Relaxed structures from a DFT study of Sn on Ga's site at the As core of the Frank partial of vacancy type in GaAs (F-43m)

They can include metastable forms and reference structures, such as a clean host or a free molecule. Learned potentials proposed many of the starting structures, and made any amorphous part.

The defect in the dipole's cell (As308Ga307Sn, charge -1), relaxed in r2SCAN:
616
Lattice="21.3215 -21.2769 -1.8854 20.0624 21.2769 1.9412 0 0 16.0337" pbc="T T T"
As 23.97 -11.876 0.045
Ga 26.289 -11.042 0.026
As 26.292 -8.583 0.029
As 12.428 -7.908 0.046
Ga 21.701 -7.752 0.047
Ga 28.539 -7.614 0.006
As 33.067 -7.454 0.03
Ga 14.801 -7.374 0.044
Ga 7.867 -6.621 0.04
Ga 35.271 -6.261 0.049
As 21.71 -5.306 0.048
As 28.514 -5.205 0.019
As 14.827 -4.94 0.036
Ga 24.01 -4.541 0.038
As 7.914 -4.161 0.041
Ga 30.556 -3.879 0.032
As 35.277 -3.734 0.047
Ga 10.262 -3.524 -0.001
Ga 3.362 -2.952 0.021
As 24.107 -2.107 0.038
Ga 29.546 -1.696 0.032
Ga 26.368 -1.22 0.02
As 3.52 -0.468 0.019
As 37.704 -0.354 0.045
As 19.105 -18.343 0.085
Ga 21.495 -17.582 0.088
As 21.584 -15.118 0.066
Ga 23.943 -14.342 0.054
Ga 16.945 -14.098 0.07
As 17 -11.633 0.061
Ga 19.346 -10.947 0.058
Ga 12.423 -10.369 0.055
As 19.379 -8.496 0.054
Ga 17.177 -4.323 0.054
Ga 37.636 -2.851 0.052
As 17.217 -1.902 0.058
Ga 19.541 -1.169 0.054
Ga 8.377 0.176 0.073
Sn 12.583 -0.635 0.169
Ga 14.991 2.147 0.229
As 12.627 1.863 0.939
Ga 9.463 7.573 1.792
As 7.352 6.19 1.944
As 14.089 7.66 1.927
As 9.528 10.032 1.877
As 16.305 11.029 1.949
Ga 11.681 11.334 1.912
Ga 27.456 -14.288 2.04
As 27.471 -11.785 2.041
As 13.542 -11.321 2.049
Ga 29.684 -10.622 2.017
As 22.844 -8.586 2.046
As 29.759 -8.158 2.031
Ga 25.153 -7.766 2.035
As 8.961 -7.558 2.05
Ga 31.891 -6.784 2.039
As 25.155 -5.314 2.037
Ga 27.413 -4.384 2.023
As 31.887 -4.274 2.038
As 4.496 -3.833 2.033
Ga 6.883 -3.158 2.039
Ga 34.051 -2.934 2.044
As 27.733 -1.952 2.026
Ga 22.989 -1.245 2.041
As 34.06 -0.304 2.035
Ga 4.779 0.314 2.037
Ga 38.954 0.454 2.042
Ga 31.872 0.998 2.025
As 22.991 1.183 2.044
Ga 25.298 1.959 2.031
As 4.962 2.818 2.012
As 32.154 3.481 2.017
Ga 7.372 3.612 2.022
Ga 34.539 4.035 2.018
As 25.302 4.366 2.021
As 18.542 4.531 2.047
Ga 27.647 4.937 2.017
Ga 20.829 5.31 2.027
As 34.65 6.521 2.005
As 27.725 7.37 2.001
As 20.847 7.749 1.992
Ga 30.104 7.877 2.002
Ga 23.16 8.489 1.994
Ga 16.335 8.587 1.964
As 30.123 10.333 1.991
As 23.188 10.931 1.979
Ga 25.528 11.617 1.983
Ga 18.611 11.87 1.962
As 25.564 14.061 1.973
As 18.636 14.326 1.952
Ga 20.979 15.11 1.961
As 21.047 17.569 1.954
As 22.674 -18.407 2.101
Ga 17.936 -17.49 2.087
As 25.115 -15.147 2.067
As 18.062 -15.011 2.072
Ga 20.424 -14.278 2.07
As 20.481 -11.814 2.059
Ga 22.816 -11.045 2.05
Ga 15.896 -10.709 2.061
As 15.918 -8.258 2.058
Ga 18.265 -7.618 2.056
Ga 11.313 -6.956 2.05
As 18.29 -5.18 2.057
As 11.317 -4.484 2.063
Ga 20.605 -4.45 2.052
Ga 13.722 -4.15 2.07
As 20.679 -2.012 2.05
Ga 16.145 -1.068 2.095
As 7.104 -0.644 2.071
As 16.265 1.325 2.112
Ga 18.532 2.101 2.069
Ga 13.99 5.266 2.134
As 13.792 -1.751 2.22
As 11.561 4.756 2.537
As 12.75 1.52 3.438
As 10.845 6.892 3.667
Ga 12.894 8.283 3.91
As 12.888 10.716 3.924
As 15.146 14.252 3.941
As 17.501 17.601 3.945
As 19.973 20.879 3.937
Ga 26.274 -11.037 4.045
Ga 12.439 -10.39 4.047
As 26.282 -8.577 4.045
As 12.453 -7.94 4.028
Ga 28.513 -7.579 4.027
As 33.072 -7.467 4.041
As 28.499 -5.181 4.036
Ga 24.015 -4.543 4.042
Ga 30.554 -3.876 4.039
As 35.276 -3.735 4.046
Ga 3.348 -2.958 4.029
As 24.109 -2.108 4.042
Ga 29.544 -1.693 4.017
Ga 26.372 -1.225 4.038
As 3.471 -0.474 4.009
As 37.702 -0.353 4.043
Ga 1.144 0.396 3.999
As 30.533 0.504 4.035
Ga 35.355 0.516 4.028
As 26.401 1.156 4.043
As 35.615 3.047 4.024
Ga 3.748 3.65 3.996
As 28.736 4.125 4.04
As 21.918 4.458 4.038
Ga 31.124 4.487 4.033
Ga 24.223 5.2 4.042
Ga 17.432 5.352 4.049
As 31.21 6.945 4.011
Ga 33.573 7.494 4.007
As 24.273 7.629 3.999
As 17.438 7.784 3.988
Ga 26.612 8.286 3.984
Ga 19.734 8.591 3.997
As 26.642 10.719 3.982
As 19.747 11.038 3.973
Ga 29.017 11.263 3.995
Ga 15.128 11.774 3.952
Ga 22.074 11.802 3.98
As 22.118 14.257 3.97
Ga 24.472 14.974 3.979
Ga 17.465 15.132 3.953
Ga 19.873 18.402 3.952
As 19.1 -18.342 4.097
Ga 21.489 -17.581 4.104
As 21.577 -15.117 4.08
Ga 23.934 -14.339 4.072
Ga 16.944 -14.106 4.073
As 23.959 -11.874 4.06
As 17.002 -11.641 4.061
Ga 19.348 -10.95 4.062
As 19.383 -8.5 4.056
Ga 21.705 -7.755 4.051
Ga 14.817 -7.377 4.079
Ga 7.863 -6.626 4.056
Ga 35.271 -6.263 4.055
As 21.715 -5.309 4.05
As 14.846 -4.942 4.095
Ga 17.193 -4.329 4.071
As 7.902 -4.156 4.063
Ga 37.633 -2.849 4.058
As 17.272 -1.908 4.084
Ga 19.579 -1.164 4.062
As 19.569 1.268 4.097
Ga 21.866 2.024 4.051
Ga 15.053 2.119 4.056
As 8.546 2.611 4.052
As 15.171 4.512 4.094
Ga 10.274 -3.633 4.17
Ga 12.679 -0.766 4.201
Ga 8.233 0.103 4.164
Ga 11.01 3.119 4.27
Ga 28.615 1.835 4.796
As 10.335 -1.225 4.853
Ga 9.555 7.323 5.796
As 9.596 9.876 5.834
As 7.345 6.143 5.904
As 13.992 7.53 5.942
Ga 11.681 11.311 5.927
As 27.486 -11.803 6.035
Ga 29.713 -10.667 5.958
As 29.772 -8.187 6.003
Ga 25.147 -7.759 6.049
Ga 31.889 -6.781 6.037
Ga 27.408 -4.374 6.043
As 31.887 -4.267 6.044
As 4.469 -3.845 6.041
As 27.747 -1.946 6.041
As 34.124 -0.334 6.044
Ga 4.656 0.332 6.031
Ga 31.934 0.877 6.035
Ga 25.228 1.92 6.038
As 4.947 2.818 6.002
As 32.152 3.417 6.025
Ga 7.377 3.589 6.032
Ga 34.525 4.024 6.025
As 25.345 4.348 6.027
Ga 27.673 5.07 6.022
Ga 20.809 5.298 6.042
As 34.649 6.511 6.011
As 27.711 7.465 6.008
As 20.858 7.739 5.998
Ga 30.107 7.892 6.011
Ga 16.247 8.519 5.982
Ga 23.169 8.488 6.001
As 30.133 10.343 6.001
As 23.189 10.929 5.987
As 16.28 10.982 5.961
Ga 25.534 11.595 5.993
Ga 18.589 11.846 5.973
As 25.564 14.046 5.986
As 18.623 14.308 5.961
Ga 20.967 15.099 5.97
As 21.035 17.56 5.962
As 22.682 -18.405 6.11
Ga 17.931 -17.488 6.097
As 25.132 -15.146 6.072
As 18.057 -15.008 6.083
Ga 20.418 -14.275 6.082
Ga 27.493 -14.313 6.05
As 20.475 -11.811 6.071
As 13.544 -11.33 6.057
Ga 22.81 -11.041 6.064
Ga 15.902 -10.736 6.068
As 22.839 -8.582 6.059
As 15.936 -8.295 6.063
As 8.975 -7.567 6.058
Ga 18.276 -7.632 6.064
Ga 11.362 -7.089 6.057
As 25.151 -5.308 6.05
As 18.305 -5.198 6.066
As 11.408 -4.663 6.073
Ga 20.614 -4.461 6.058
Ga 13.741 -4.009 6.096
Ga 6.843 -3.166 6.072
Ga 34.068 -2.948 6.051
As 20.69 -2.027 6.062
Ga 22.994 -1.256 6.051
Ga 16.2 -1.032 6.092
As 6.917 -0.637 6.098
Ga 38.94 0.454 6.052
As 22.952 1.172 6.051
Ga 18.395 2.112 6.088
As 18.51 4.539 6.072
Ga 13.893 5.081 6.081
As 13.849 -1.56 6.178
As 16.065 1.371 6.155
As 12.106 3.442 6.394
Ga 28.615 1.835 7.269
As 10.369 -1.208 7.418
As 10.705 6.854 7.85
Ga 12.823 8.2 7.939
As 12.871 10.663 7.936
As 15.136 14.244 7.95
As 19.961 20.88 7.948
Ga 26.287 -11.04 8.044
As 26.29 -8.58 8.047
Ga 28.537 -7.612 8.022
As 33.066 -7.455 8.048
As 28.51 -5.203 8.036
Ga 30.554 -3.879 8.049
Ga 10.292 -3.642 8.005
Ga 3.341 -2.956 8.043
Ga 29.545 -1.695 8.047
Ga 26.372 -1.219 8.038
As 3.444 -0.47 8.036
Ga 8.296 0.165 8.02
Ga 1.129 0.399 8.019
As 30.533 0.504 8.034
As 26.403 1.16 8.033
As 35.612 3.047 8.033
Ga 3.766 3.653 8.007
As 28.735 4.129 8.01
As 21.926 4.456 8.04
Ga 31.123 4.486 8.014
Ga 24.228 5.198 8.013
As 31.211 6.942 8.013
Ga 33.574 7.488 8.011
As 24.271 7.628 8.011
As 17.446 7.782 7.982
Ga 26.61 8.281 8.03
Ga 19.74 8.587 7.991
As 26.64 10.713 8.008
As 19.747 11.035 7.979
Ga 29.013 11.256 8.006
Ga 15.106 11.757 7.956
Ga 22.072 11.798 7.988
As 22.11 14.251 7.978
Ga 24.461 14.964 7.985
Ga 17.457 15.127 7.961
As 17.494 17.599 7.952
Ga 19.866 18.402 7.961
As 19.101 -18.342 8.104
Ga 21.49 -17.58 8.108
As 21.581 -15.116 8.085
Ga 23.94 -14.339 8.076
Ga 16.945 -14.102 8.088
As 23.968 -11.874 8.063
As 17.002 -11.638 8.08
Ga 19.347 -10.948 8.076
Ga 12.438 -10.425 8.07
As 19.382 -8.498 8.074
As 12.464 -7.986 8.063
Ga 21.702 -7.753 8.066
Ga 14.823 -7.397 8.057
Ga 7.869 -6.63 8.062
Ga 35.269 -6.261 8.067
As 21.712 -5.307 8.067
As 14.866 -4.969 8.056
Ga 24.011 -4.541 8.056
Ga 17.204 -4.333 8.069
As 7.916 -4.165 8.061
As 35.275 -3.734 8.064
Ga 37.633 -2.85 8.07
As 24.112 -2.106 8.057
As 17.286 -1.915 8.083
Ga 19.587 -1.171 8.072
As 37.701 -0.353 8.065
Ga 35.355 0.516 8.059
As 19.579 1.261 8.056
Ga 21.872 2.022 8.056
As 8.583 2.802 8.058
As 15.112 4.521 8.121
Ga 17.385 5.351 8.082
Ga 12.689 -0.608 8.169
Ga 10.723 4.335 8.181
Ga 14.947 2.116 8.254
As 12.604 1.735 8.929
Ga 9.467 7.565 9.803
As 14.09 7.656 9.942
As 9.53 10.026 9.893
Ga 11.681 11.332 9.929
Ga 29.683 -10.622 10.031
As 29.759 -8.158 10.046
Ga 11.339 -7.025 10.035
As 11.361 -4.591 10.03
Ga 27.411 -4.383 10.042
As 4.49 -3.836 10.042
As 27.732 -1.952 10.047
As 7.034 -0.631 10.031
Ga 4.74 0.317 10.01
Ga 31.872 0.998 10.044
Ga 25.299 1.958 10.048
As 4.958 2.818 10.023
As 32.154 3.48 10.035
Ga 7.384 3.591 10.05
Ga 34.539 4.034 10.036
As 25.301 4.365 10.038
Ga 27.646 4.933 10.034
Ga 20.827 5.309 10.042
As 7.357 6.179 9.956
As 34.65 6.519 10.024
As 27.723 7.364 10.018
As 20.846 7.748 10.008
Ga 30.101 7.869 10.019
Ga 23.159 8.487 10.011
Ga 16.334 8.585 9.979
As 30.125 10.323 10.01
As 23.187 10.929 9.996
As 16.304 11.027 9.965
Ga 25.527 11.612 10.001
Ga 18.609 11.868 9.979
As 25.564 14.057 9.991
As 18.631 14.323 9.969
Ga 20.971 15.106 9.979
As 21.032 17.564 9.97
As 22.679 -18.408 10.117
Ga 17.935 -17.49 10.107
As 25.118 -15.149 10.083
As 18.061 -15.011 10.093
Ga 20.423 -14.277 10.091
Ga 27.461 -14.293 10.053
As 20.479 -11.813 10.08
As 27.472 -11.788 10.055
As 13.545 -11.333 10.082
Ga 22.815 -11.044 10.07
Ga 15.898 -10.715 10.082
As 22.842 -8.585 10.067
As 15.924 -8.267 10.081
Ga 25.151 -7.765 10.054
As 8.967 -7.567 10.067
Ga 18.269 -7.62 10.078
Ga 31.89 -6.784 10.055
As 25.153 -5.313 10.057
As 18.296 -5.183 10.084
Ga 20.609 -4.451 10.074
As 31.887 -4.273 10.055
Ga 13.74 -4.122 10.051
Ga 6.875 -3.146 10.056
Ga 34.051 -2.933 10.062
As 20.695 -2.014 10.079
As 13.803 -1.729 10.064
Ga 23 -1.245 10.064
Ga 16.141 -1.085 10.073
As 34.061 -0.303 10.055
Ga 38.947 0.454 10.067
As 22.993 1.182 10.062
As 16.272 1.313 10.115
Ga 18.528 2.099 10.079
As 18.542 4.529 10.061
Ga 13.991 5.262 10.145
As 11.572 4.742 10.567
As 10.298 -1.254 11.231
As 12.774 1.501 11.433
As 10.846 6.884 11.681
Ga 12.892 8.279 11.923
As 12.888 10.712 11.94
Ga 28.513 -7.58 12.043
Ga 10.255 -3.545 11.999
Ga 3.355 -2.956 12.043
Ga 29.544 -1.694 12.031
Ga 12.547 -0.833 11.984
As 3.491 -0.474 12.023
Ga 1.161 0.394 12.02
Ga 15.054 2.12 12.048
As 35.614 3.049 12.045
Ga 3.754 3.646 12.012
As 31.21 6.943 12.03
Ga 33.574 7.486 12.031
As 24.27 7.626 12.016
As 17.439 7.786 12.004
Ga 26.609 8.281 12.001
Ga 19.735 8.591 12.014
As 26.639 10.712 11.998
As 19.746 11.038 11.99
Ga 29.012 11.258 12.01
Ga 15.127 11.772 11.968
Ga 22.073 11.801 11.997
As 15.145 14.251 11.958
As 22.114 14.255 11.985
Ga 24.468 14.973 11.994
Ga 17.463 15.131 11.971
As 17.498 17.6 11.962
Ga 19.868 18.402 11.973
As 19.962 20.879 11.966
As 19.105 -18.343 12.115
Ga 21.495 -17.585 12.12
As 21.581 -15.12 12.098
Ga 23.938 -14.343 12.089
Ga 16.943 -14.104 12.094
As 23.961 -11.876 12.077
As 17 -11.638 12.086
Ga 26.275 -11.04 12.06
Ga 19.346 -10.948 12.084
Ga 12.436 -10.382 12.076
As 26.282 -8.579 12.061
As 19.38 -8.498 12.081
As 12.446 -7.934 12.058
Ga 21.702 -7.754 12.073
As 33.072 -7.468 12.058
Ga 14.809 -7.368 12.087
Ga 7.858 -6.617 12.069
Ga 35.272 -6.263 12.072
As 21.713 -5.308 12.075
As 28.499 -5.182 12.053
As 14.833 -4.934 12.094
Ga 24.013 -4.543 12.064
Ga 17.181 -4.324 12.089
As 7.899 -4.156 12.073
Ga 30.554 -3.876 12.057
As 35.276 -3.735 12.063
Ga 37.634 -2.849 12.077
As 24.108 -2.109 12.07
As 17.259 -1.905 12.083
Ga 19.567 -1.164 12.078
Ga 26.371 -1.226 12.061
As 37.703 -0.353 12.068
Ga 8.357 0.025 12.067
As 30.532 0.504 12.052
Ga 35.356 0.517 12.05
As 26.399 1.155 12.062
As 19.565 1.267 12.111
Ga 21.862 2.022 12.067
As 8.558 2.576 12.059
As 28.735 4.123 12.058
As 15.177 4.512 12.104
As 21.916 4.456 12.053
Ga 31.122 4.486 12.051
Ga 24.221 5.197 12.058
Ga 17.434 5.354 12.063
Ga 11.022 3.072 12.269
Ga 28.613 1.834 12.815
Ga 9.551 7.326 13.802
As 9.595 9.878 13.848
As 7.35 6.136 13.916
Ga 11.681 11.311 13.942
Ga 29.713 -10.667 13.973
As 29.773 -8.187 14.019
As 11.332 -4.542 14.034
As 13.778 -1.573 14.02
Ga 4.75 0.309 14.023
As 4.964 2.808 14.01
As 32.151 3.417 14.043
Ga 7.391 3.574 14.027
Ga 34.525 4.025 14.047
As 25.343 4.347 14.044
Ga 27.671 5.069 14.04
As 34.648 6.513 14.038
As 13.991 7.527 13.957
As 27.709 7.465 14.025
As 20.857 7.738 14.014
Ga 30.105 7.894 14.027
Ga 16.247 8.519 13.997
Ga 23.168 8.487 14.018
As 30.131 10.344 14.018
As 23.187 10.927 14.003
As 16.28 10.982 13.978
Ga 25.531 11.594 14.008
Ga 18.589 11.847 13.99
As 25.562 14.043 13.997
As 18.624 14.309 13.978
Ga 20.968 15.1 13.987
As 21.04 17.561 13.977
As 22.695 -18.408 14.125
Ga 17.934 -17.489 14.114
As 25.138 -15.154 14.087
As 18.059 -15.008 14.101
Ga 20.42 -14.276 14.098
Ga 27.496 -14.315 14.06
As 20.477 -11.812 14.088
As 27.488 -11.805 14.05
As 13.536 -11.311 14.088
Ga 22.812 -11.042 14.08
Ga 15.896 -10.722 14.088
As 22.84 -8.583 14.077
As 15.921 -8.278 14.084
Ga 25.149 -7.761 14.066
As 8.971 -7.555 14.07
Ga 18.265 -7.625 14.085
Ga 11.339 -6.985 14.052
Ga 31.889 -6.782 14.053
As 25.152 -5.309 14.068
As 18.289 -5.19 14.088
Ga 20.602 -4.458 14.079
Ga 27.41 -4.375 14.061
As 31.888 -4.268 14.061
Ga 13.691 -4.021 14.083
As 4.489 -3.835 14.052
Ga 6.868 -3.137 14.08
Ga 34.068 -2.949 14.069
As 20.668 -2.024 14.085
As 27.749 -1.947 14.061
Ga 22.977 -1.256 14.073
Ga 16.144 -1.03 14.068
As 7.04 -0.624 14.091
As 34.123 -0.334 14.062
Ga 38.955 0.453 14.075
Ga 31.932 0.877 14.053
As 22.946 1.171 14.068
Ga 25.224 1.918 14.056
Ga 18.389 2.109 14.101
As 18.509 4.537 14.087
Ga 13.897 5.077 14.089
Ga 20.808 5.295 14.059
As 16.054 1.373 14.157
As 12.1 3.45 14.409
As 10.253 -1.183 15.317
Ga 28.613 1.836 15.288
As 10.694 6.871 15.864
Ga 1.179 0.393 16.037
Ga 3.778 3.643 16.014
As 28.735 4.13 16.027
Ga 31.123 4.488 16.031
Ga 24.227 5.199 16.031
As 31.209 6.946 16.03
Ga 33.57 7.501 16.035
As 24.271 7.628 16.028
As 17.45 7.79 15.999
Ga 12.824 8.2 15.954
Ga 26.611 8.286 16.046
Ga 19.744 8.593 16.008
As 12.871 10.663 15.952
As 26.641 10.718 16.024
As 19.751 11.039 15.996
Ga 29.014 11.269 16.02
Ga 15.106 11.758 15.973
Ga 22.076 11.803 16.004
As 15.138 14.244 15.967
As 22.116 14.256 15.993
Ga 24.469 14.975 15.996
Ga 17.46 15.129 15.978
As 17.5 17.6 15.97
Ga 19.876 18.402 15.979
As 19.984 20.88 15.973
As 30.531 0.504 16.051
Ga 35.356 0.516 16.075
As 26.401 1.16 16.05
As 19.569 1.262 16.074
Ga 21.866 2.02 16.074
As 8.584 2.823 16.08
As 35.614 3.047 16.051
As 15.121 4.546 16.137
As 21.924 4.454 16.057
Ga 17.398 5.362 16.098
Ga 10.697 4.365 16.175
